Calculated properties

With r²SCAN+rVV10, we obtain for Ag2Al2SSe3 in #5 (uniaxially strained by +3.6% along [100], zero transverse strain) a calculated Eg of 1.81 eV.
With r²SCAN, we obtain for C2GeSn3 in #44 (remark: without LO-TO splitting) an ω_max(Γ) of 571 cm^-1.